First-principles data

Formula	Case	Theory	Remark	Result
In-Ga-Zn oxide (amorphous, 2:2:1 metal atomic ratio)	O atom (bonded to 1 In and 2 Ga; to 1 In, 2 Ga and 1 Zn without the defect; 2.64 Å from the defect) at interstitial H (charge -1; as H on metal; nearest metals Ga at 1.7 Å, Zn at 1.7 Å, In at 3.0 Å, Ga at 3.0 Å and In at 3.2 Å)	DFT (r2SCAN)	not checked against measurements; a learned potential made the glass; usually not the lowest form at this charge; includes a lasting rearrangement of the glass; without the cell's charged background, about 0.2 eV higher per unit of positive charge; with the core hole its sign may differ	O 1s binding energy shift without final-state effects, relative to the O average in the defect-free film -0.20 eV; initial-state contribution to the O 1s binding energy shift, referenced to the same atom with no defect present -0.49 eV
amorphous InGaZnO₄ cooled from the melt at 270 K/ps	O atom (bonded to 1 In and 3 Ga; 3.76 Å from the defect) at an O vacancy holding one H (charge +1; as H on metal; the missing O was bonded to 1 In, 1 Ga and 1 Zn; nearest metals Ga at 2.0 Å, In at 2.1 Å, Zn at 2.7 Å, In at 3.1 Å and Ga at 3.4 Å)	DFT (r2SCAN)	not checked against measurements; a learned potential made the glass; without the cell's charged background, about 0.2 eV higher per unit of positive charge; with the core hole its sign may differ	O 1s binding energy shift without final-state effects, relative to the O average in the defect-free film -0.18 eV; initial-state contribution to the O 1s binding energy shift, referenced to the same atom with no defect present 0.08 eV
amorphous In-Zn mixed oxide with a molar In-to-Zn ratio of 2:1	O atom (bonded to 3 In and 1 Zn; 3.64 Å from the defect) at interstitial H (charge -1; as a hydroxyl; nearest metals Zn at 2.6 Å, In at 2.7 Å, In at 2.8 Å, Zn at 2.9 Å and In at 3.1 Å)	DFT (r2SCAN)	not checked against measurements; a learned potential made the glass; it may ionize in a larger cell; metals trap two of the electrons, and in HSE06 such forms are almost never as stable as charge +1; without the cell's charged background, about 0.2 eV higher per unit of positive charge; with the core hole its sign may differ	O 1s binding energy shift without final-state effects, relative to the O average in the defect-free film 0.33 eV; initial-state contribution to the O 1s binding energy shift, referenced to the same atom with no defect present -0.39 eV
amorphous In-Ga mixed oxide with a molar In-to-Ga ratio of 1:1	O atom (bonded to 2 In and 2 Ga; 3.17 Å from the defect) at an O vacancy (charge 0; the missing O was bonded to 3 In and 1 Ga; nearest metals Ga at 1.8 Å, In at 1.8 Å, In at 2.2 Å, In at 2.5 Å and Ga at 3.3 Å)	DFT (r2SCAN)	not checked against measurements; a learned potential made the glass; with the core hole its sign may differ	O 1s binding energy shift without final-state effects, relative to the O average in the defect-free film 0.26 eV; initial-state contribution to the O 1s binding energy shift, referenced to the same atom with no defect present 0.12 eV
amorphous Ga2O3	O atom (neighbours Ga at 1.90 Å (which has 4 O), Ga at 1.93 Å (5 O), Ga at 1.93 Å (4 O)), defect-free, quenched sample 2	DFT (r2SCAN)	not checked against measurements; a learned potential made the glass	O 1s binding energy shift without final-state effects, relative to the O average in the defect-free film 0.47 eV
amorphous In-Ga-Zn oxide (In:Ga:Zn = 1:4:1)	O atom (bonded to 1 In and 2 Ga; 2.80 Å from the defect) at an O vacancy (charge +2; the missing O was bonded to 1 In and 2 Ga; nearest metals Ga at 2.1 Å, Ga at 2.3 Å, Ga at 2.5 Å, In at 2.9 Å and Ga at 2.9 Å)	DFT (r2SCAN)	not checked against measurements; a learned potential made the glass; without the cell's charged background, about 0.2 eV higher per unit of positive charge; with the core hole its sign may differ	O 1s binding energy shift without final-state effects, relative to the O average in the defect-free film 0.48 eV; initial-state contribution to the O 1s binding energy shift, referenced to the same atom with no defect present 0.06 eV
In-Ga-Zn oxide (amorphous, 3:1:1 metal atomic ratio)	O atom (bonded to 4 In; 2.78 Å from the defect) at interstitial H (charge -1; as H on metal; nearest metals Ga at 1.7 Å, In at 1.8 Å, Zn at 2.7 Å, In at 3.2 Å and In at 3.3 Å)	DFT (r2SCAN)	not checked against measurements; a learned potential made the glass; usually not the lowest form at this charge; without the cell's charged background, about 0.2 eV higher per unit of positive charge; with the core hole its sign may differ	O 1s binding energy shift without final-state effects, relative to the O average in the defect-free film 0.15 eV; initial-state contribution to the O 1s binding energy shift, referenced to the same atom with no defect present -0.21 eV
amorphous Ga-Zn mixed oxide with a molar Ga-to-Zn ratio of 5:1	O atom (neighbours Ga at 1.85 Å (which has 4 O), Ga at 1.88 Å (5 O), Zn at 2.02 Å (4 O)), defect-free, melt-quenched sample 1	DFT (r2SCAN)	not checked against measurements; a learned potential made the glass	O 1s binding energy shift without final-state effects, relative to the O average in the defect-free film -0.08 eV
amorphous In2O3	O atom (bonded to 4 In; 3.32 Å from the defect) at interstitial H (charge +1; as a hydroxyl; nearest metals In at 2.6 Å, In at 2.7 Å, In at 2.8 Å, In at 2.9 Å and In at 3.1 Å)	DFT (r2SCAN)	not checked against measurements; a learned potential made the glass; without the cell's charged background, about 0.2 eV higher per unit of positive charge; with the core hole its sign may differ	O 1s binding energy shift without final-state effects, relative to the O average in the defect-free film 0.36 eV; initial-state contribution to the O 1s binding energy shift, referenced to the same atom with no defect present 0.17 eV
In-Ga-Zn oxide (amorphous, 10:1:1 metal atomic ratio)	O atom (neighbours Zn at 1.99 Å (which has 4 O), In at 2.17 Å (5 O), In at 2.28 Å (6 O), In at 2.38 Å (6 O); 2.6 Å from the defect) at an O vacancy (charge +2; the missing O was bonded to 3 In; nearest metals In at 2.4 Å, In at 2.6 Å, In at 2.9 Å, In at 2.9 Å and Zn at 3.2 Å)	DFT (r2SCAN)	not checked against measurements; a learned potential made the glass; without the cell's charged background, about 0.2 eV higher per unit of positive charge; with the core hole its sign may differ	O 1s binding energy shift without final-state effects, relative to the O average in the defect-free film 0.72 eV; initial-state contribution to the O 1s binding energy shift, referenced to the same atom with no defect present 1.05 eV
amorphous In-Zn mixed oxide with a molar In-to-Zn ratio of 1:5	O atom (bonded to 1 In and 3 Zn; 2.46 Å from the defect) at an O vacancy (charge +2; the missing O was bonded to 2 In and 2 Zn; nearest metals In at 1.8 Å, Zn at 2.2 Å, Zn at 2.5 Å, In at 2.9 Å and Zn at 3.2 Å)	DFT (r2SCAN)	not checked against measurements; a learned potential made the glass; without the cell's charged background, about 0.2 eV higher per unit of positive charge; with the core hole its sign may differ	O 1s binding energy shift without final-state effects, relative to the O average in the defect-free film -0.21 eV; initial-state contribution to the O 1s binding energy shift, referenced to the same atom with no defect present -0.10 eV
amorphous In-Ga-Zn oxide (In:Ga:Zn = 5:1:6)	O atom (bonded to 3 In; to 2 In and 1 Zn without the defect; 1.52 Å from the defect) at interstitial H (charge -1; as a hydroxyl; nearest metals Zn at 2.3 Å, In at 2.6 Å, In at 2.8 Å, Zn at 2.9 Å and In at 2.9 Å)	DFT (r2SCAN)	not checked against measurements; a learned potential made the glass; it may ionize in a larger cell; metals trap two of the electrons, and in HSE06 such forms are almost never as stable as charge +1; without the cell's charged background, about 0.2 eV higher per unit of positive charge; with the core hole its sign may differ	O 1s binding energy shift without final-state effects, relative to the O average in the defect-free film -0.39 eV; initial-state contribution to the O 1s binding energy shift, referenced to the same atom with no defect present -0.34 eV
In-Ga-Zn oxide (amorphous, 4:1:1 metal atomic ratio)	O atom (bonded to 2 In and 2 Zn; 2.99 Å from the defect) at interstitial H (charge -1; as H on metal; nearest metals In at 1.8 Å, In at 2.1 Å, Zn at 2.2 Å, Zn at 2.8 Å and Ga at 3.0 Å)	DFT (r2SCAN)	not checked against measurements; a learned potential made the glass; the structure isn't a minimum in HSE06; usually not the lowest form at this charge; without the cell's charged background, about 0.2 eV higher per unit of positive charge; with the core hole its sign may differ	O 1s binding energy shift without final-state effects, relative to the O average in the defect-free film -0.01 eV; initial-state contribution to the O 1s binding energy shift, referenced to the same atom with no defect present -0.13 eV
amorphous In-Zn mixed oxide with a molar In-to-Zn ratio of 1:1	O atom (bonded to 3 In; 3.15 Å from the defect) at an O vacancy holding two H (charge 0; as two H on metals; the missing O was bonded to 4 In; nearest metals In at 2.1 Å, In at 2.1 Å, In at 2.3 Å, In at 2.5 Å and In at 3.5 Å)	DFT (r2SCAN)	not checked against measurements; a learned potential made the glass; includes a lasting rearrangement of the glass; with the core hole its sign may differ	O 1s binding energy shift without final-state effects, relative to the O average in the defect-free film -0.63 eV; initial-state contribution to the O 1s binding energy shift, referenced to the same atom with no defect present -0.39 eV
In-Ga-Zn oxide (amorphous, 1:1:4 metal atomic ratio)	O atom (bonded to 2 Ga and 2 Zn; 3.17 Å from the defect) at an O vacancy (charge 0; the missing O was bonded to 1 In, 1 Ga and 2 Zn; nearest metals Ga at 1.6 Å, Zn at 1.7 Å, In at 2.4 Å, Zn at 2.6 Å and Zn at 3.3 Å)	DFT (r2SCAN)	not checked against measurements; a learned potential made the glass; with the core hole its sign may differ	O 1s binding energy shift without final-state effects, relative to the O average in the defect-free film 1.17 eV; initial-state contribution to the O 1s binding energy shift, referenced to the same atom with no defect present -0.13 eV
In-Ga-Zn oxide (amorphous, 1:1:2 metal atomic ratio)	O atom (bonded to 2 In and 2 Zn; 2.66 Å from the defect) at an O vacancy holding two H (charge +2; as one H on metal and a hydroxyl; the missing O was bonded to 3 In and 1 Zn; nearest metals Zn at 1.9 Å, In at 2.0 Å, In at 2.3 Å, In at 2.9 Å and Zn at 3.7 Å)	DFT (r2SCAN)	not checked against measurements; a learned potential made the glass; without the cell's charged background, about 0.2 eV higher per unit of positive charge; with the core hole its sign may differ	O 1s binding energy shift without final-state effects, relative to the O average in the defect-free film 0.82 eV; initial-state contribution to the O 1s binding energy shift, referenced to the same atom with no defect present 0.58 eV